Computed values

[r²SCAN ΔSCF] silicon-I, (Bi_Si + Ge_Si) complex, charge +1, atom: Ge with 3 Si at 2.38 Å and 1 Bi at 2.66 Å, part of the defect (remark: such values missed their lab check; one k-point can split like atoms by about 0.3 eV): Ge 2p BE shift referenced to the germanium-on-silicon defect with charge 0 = 0.51 eV, initial-state contribution to the Ge 2p core-level shift relative to substitutional Ge on the Si site in charge state 0 = 0.57 eV, Ge 2p XPS shift due to final-state effects (referenced to germanium substituting for silicon in the 0 charge state) = -0.06 eV
[DD-RSH-CAM] tetragonal zirconia, Coᵢ defect (remark: a lower state may be missing; less sure for a partly filled d or f shell; a charge may not be stable; this method missed its lab check): ε(6+/5+) − Ev = 1.37 eV, Ec − ε(6+/5+) = 5.30 eV